Calculated properties

Crystal & Symmetry & System & Theory & Remark & Result \\
\hline
amorphous In-Ga-Zn-O (In:Ga:Zn = 1:2:1) & - & O atom (bonded to 2 Ga and 1 Zn; 3.66 Å from the defect) at interstitial H (charge +1; as a hydroxyl; nearest metals Ga at 2.4 Å, Ga at 2.5 Å, In at 2.6 Å, Ga at 2.7 Å and In at 3.0 Å) & r2SCAN meta-GGA & such values missed their lab check; a learned potential made the glass & C_Q(¹⁷O) 5.20 MHz; EFG asymmetry parameter η 0.66 \\
Ge(100)-(2×1), with one OH and one H on each dimer, and every OH on the same side of the row & - & band of the Ge-O stretch of O bonded to Ge and Mo (mixed with the Mo-O stretch of O bonded to Ge and Mo; one mode per cell) at the reacting site after the step O-H* + MoO2Cl2 → O-MoO2Cl* + HCl, 1.3 nm² cell & r2SCAN+rVV10 & the product may have lower forms & harmonic frequency 461 cm⁻¹; harmonic band position after H → D exchange 461 cm⁻¹ \\
reaction Rh(EtCp)(cod)* → Rh(cyclo[CCH2CH2CHCHCH2CH2CH])(EtCp)* + H* on Rh(211) precovered with 7.9 NH per nm² & - & 1.78 nm² cell, cod: 1,5-cyclooctadiene & rev-vdW-DF2 & - & d$_{TS}$(C-H), breaking bond 1.60 angstrom; rigid-slab imaginary frequency at the first-order saddle point, given as a positive number 838 cm⁻¹; net adsorbate charge at the transition state from Bader analysis -0.12 e; change in forward activation energy on including zero-point energy -0.17 eV \\
near-interface O vacancy in a-SiO$_2$/β-Ga$_2$O$_3$(010) & - & 2.4 Å into the β-Ga2O3 from interface 1, at a site bonded to 4 Ga & TASK & one site in one model; the same calculation in HSE06 missed its lab check & ε(+2/0) above the β-Ga$_2$O$_3$ valence band maximum 2.61 eV \\
rutile GeO2 (P42/mnm) with Zr on 6.25% of the Ge sites (2.2×10²¹ cm⁻³) & - & periodic array of neutral dopants, at the undoped r2SCAN lattice, no spin-orbit coupling & r2SCAN meta-GGA & not checked against measurements & impurity potential seen by electrons 1.89 eV from E$_C$ at a crystal momentum transfer of 0.90 Å⁻¹ (rms matrix element × V$_{cell}$) 20 eV Å³ \\
cubic copper & Fm$\bar{3}$m & cleavage fracture along a (100) sheet of H_i defects, 3.92 H per nm² or 1 per 4 primitive cells of the plane, neutral cell, cut between atomic planes 1.79 Å apart & r2SCAN meta-GGA & - & relaxed ΔW$_{sep}$ per H atom (bulk-to-surface E$_{seg}$, negative if embrittling) -0.69 eV; relative change in relaxed cleavage energy compared with the pristine crystal -12.4 % \\
amorphous In-Ga-Zn-O (In:Ga:Zn = 2:1:3) & - & In atom (with a share of the trapped electrons; neighbours O at 2.16, 2.17, 2.25, 2.26 and 2.61 Å; nearest metal Zn at 2.62 Å; 2.06 Å from the defect) at an O vacancy (charge 0; the missing O was bonded to 2 In and 1 Zn; nearest metals Zn at 1.3 Å, In at 2.1 Å, In at 2.2 Å, Ga at 2.9 Å and Ga at 3.0 Å) & LAK on r2SCAN geometries & such values missed their lab check, which had only other elements; a learned potential made the glass & ¹¹⁵In NQCC (C_Q) 267 MHz; EFG asymmetry parameter η 0.78 \\
zinc-blende CdTe & F-43m & Re on Cd's site, net spin 4 μB at charge +1 and 5 μB at charge 0, in a metastable form at charge +1 & DD-r2SCAN & such values missed their lab check & emission linewidth at 0 K for electron capture by the +1 charge state 0.13 eV; spectral width of the emission at T = 0 K (h⁺ capture, initial q = 0) 0.10 eV \\